Calculated properties

When one adsorbed Ru atom on a (110)-oriented Ta substrate compressed by 3% along both in-plane directions is calculated with r²SCAN+rVV10, the distance to the nearest Ta atom (at its lowest site) is 2.42 Å, the height above the clean surface's outermost atom (at its lowest site) is 1.71 Å, the Bader charge (at its lowest site) is -0.96 e and the magnitude of its Hirshfeld spin moment (at its lowest site) is 0.00 μB. When isolated F_ad on θ-TaN(0001) (clean, Ta termination) is calculated with rev-vdW-DF2, the distance to the nearest Ta atom (at the easiest hop's saddle) is 2.16 Å, the height above the clean surface's outermost atom (at the easiest hop's saddle) is 1.58 Å, the Bader charge (at the easiest hop's saddle) is -0.76 e and the magnitude of its Hirshfeld spin moment (at the easiest hop's saddle) is 0.00 μB.